Simulation summary

| compound | system | theory | force pulling the GeF fragment back toward the surface at 174.07 fs [eV/Å] | force pulling the GeF fragment back toward the surface at 219.84 fs [eV/Å] |
|---|---|---|---|---|
| initially bare Ge(100), with buckled dimers (p(2×2)), then modified (added F: 3.1 per nm²) | recoil ejection of GeF from the surface, kick along the outward normal to the group GeF as a whole, which has 3 Ge-Ge bonds to the surface and whose Ge lies 1.67 Å below the highest atom, 1.28 nm² cell at 0 K, one trajectory after a recoil of 5.666 eV | r²SCAN molecular dynamics | 0.52 | 0.20 |